Computed values

HSE06 gives Y2PtN2 in I4/mmm a calculated band gap of 0.00 eV.

r²SCAN predicts that ZnSnP2O7 in P-1 has a m*_DOS (electrons) of 1.1 m₀, an effective conduction band density of states (300 K) of 3e+19 cm⁻³, an energy separation to the next conduction band of 0.56 eV, a hole eff. mass of 6.5 m₀, a mh* (DOS) of 9.5 m₀ and a hole effective density of states (Nv) at room temperature of 7.3e+20 cm⁻³.

r²SCAN predicts that ZrPt2Au in I4/mmm has a colour parameter L* of 77, a color coordinate a* of 2, a CIELAB yellow-blue coordinate b* of -4 and a chroma C* of 5.

r²SCAN gives YTa2Ga2 in I4/mmm an electronic density of states N(EF) with SO coupling of 0.67 per eV per atom.

r2SCAN+U predicts that ZnVMoO4 in C2/c has an average volume per atom of 11.3 Å^3/atom.

r²SCAN predicts that Na3CrH7 in Cm has an average partial charge on sodium by Bader partitioning of 0.85 e, an average partial charge on chromium by Bader partitioning of 1.24 e and an average partial charge on hydrogen by Bader partitioning of -0.54 e.

r2SCAN+rVV10 gives BaSr2Po3 in P-3m1 an ab-plane hole mass of 0.61 m₀ and a mh* (∥ c) of 0.59 m₀.

r2SCAN with spin–orbit coupling gives YAsO3 in P21/m a spin splitting ΔEVB of 0.00 meV, a valence-band spin-splitting constant of 0.00 eV Å, a conduction-band spin splitting of 0.00 meV and a SOC-induced spin-splitting parameter α (conduction band) of 0.00 eV Å.

r²SCAN predicts that CsMgRhF6 in Imma has an average volume per atom of 15.5 Å^3/atom.

r²SCAN gives Th2CoB10 in Pbam an E_f of -0.64 eV per atom.

r2SCAN+U gives Mn(PO4)(OH) in P-1 a mean Bader basin volume V_Bader of Mn of 6.5 Å3, a mean Bader basin volume V_Bader of H of 1.7 Å3, a mean Bader basin volume V_Bader of P of 2.7 Å3 and a mean Bader basin volume V_Bader of O of 13.8 Å3.

r2SCAN+rVV10 predicts that Ag(PF6)2 in P-1 has an electron effective mass parallel to the layers of 23 m₀, a m*_DOS (electrons) of 12 m₀, an effective conduction band density of states (300 K) of 1.1e+21 cm⁻³, a hole eff. mass of 13 m₀, an in-plane effective mass of holes of 9.7 m₀ and a mh* (DOS) of 8.9 m₀.

r2SCAN+rVV10 predicts that Tl3InNp2S6 in C2/m has a calculated band gap with SOC of 0.00 eV.

r2SCAN+rVV10 shifted to the HSE06 gap gives Cs3K2AgSb2 in R-3m a no(589 nm) of 3.04 and a refractive index at 589 nm for light polarized along c of 3.80.

r2SCAN shifted to the HSE06 gap gives CaFeOSe in Cmc21 a n∞ of 2.18, an ε∞ of 4.77, a refractive index at 589 nm of 2.28, a birefringence in the long-wavelength limit of 0.119, an optical birefringence at 589 nm of 0.155 and an Abbe's number of 15.

r²SCAN gives CeY2PuSe4 in P2/m an average volume per atom of 25.3 Å^3/atom.